| compound | system | theory | remark | result |
|---|---|---|---|---|
| clean C54-TiSi$_2$(001) | surface Ti atom (bonded to 8 Si, and to F of the adsorbate; 0.1 Å above the adsorbate-free surface's top heavy atom; one of 2 alike) beside intact adsorbed TiF4, coverage 0.64 per nm² | RPBE ΔSCF on r2SCAN+rVV10 geometries | its lab check passed, but had no case like this; the thin slab distorts; the surface is metastable, as it has a lower form | core-level Ti 2p3/2 binding-energy shift (relative to the substrate's own line) 0.86 eV |
| the reaction N2H4* → NH2NH* + H* on Mo(321) precovered with 1.2 PhEt per nm² | 1.67 nm² cell, PhEt: ethylbenzene | RPBE//rev-vdW-DF2 | any barrier to entering the layer is left out | energy of the transition state relative to the gas-phase reactant -0.20 eV |
| the gas-phase ligand exchange Ta((CH3)3CN)(N(CH3)2)3 + SiH2I2 → Ta((CH3)3CN)(N(CH3)2)2I + SiH2IN(CH3)2 | - | PBE0-D3(BJ)//ωB97X-D3(BJ) | not checked against measurements | reaction enthalpy at 298 K -83.3 kJ/mol |
| the first transition state in the aqueous cleavage of the Si-O bond of SiH3-OH by acid hydrolysis with H3O⁺ | 3 further explicit waters, etchant at 1 mol/L, associative path; at this point: Si-O forms and H transfer | ωB97M-V/SMD//B3LYP-D4 | - | Si-O Wiberg bond order (bond to the leaving group) 0.60; intrinsic atomic orbital charge on the central Si 1.01 e; intrinsic atomic orbital charge on the leaving O -0.79 e; Si-O Wiberg bond order (forming bond) 0.14 |